Computed values

Q: What does r2SCAN meta-GGA give for trigonal HfON in P-3m1, No. 164?
A: The density is 10.23 g/cc and the cohesive energy (E_coh) is 6.91 eV atom⁻¹.

Task: estimate the r2SCAN+rVV10 result for BiIF2 in P3m1.
Answer: density 6.72 g/cc and cohesive energy (E_coh) 3.26 eV atom⁻¹

Q: What does r2SCAN meta-GGA give for RhPd2As6 in Pbca?
A: The density is 7.84 g/cc, the decomposition energy (negative if stable) is 31 meV per atom, the cohesive energy (E_coh) is 3.82 eV atom⁻¹ and the N(E_F) is 0.38 per eV per atom.

Task: estimate the r2SCAN meta-GGA result for monoclinic ScMn₃₁Si₈B₁₂ in Pm, No. 6.
Answer: density 6.10 g/cc, decomposition energy (negative if stable) 78 meV per atom, cohesive energy (E_coh) 4.47 eV atom⁻¹ and N(E_F) 0.40 per eV per atom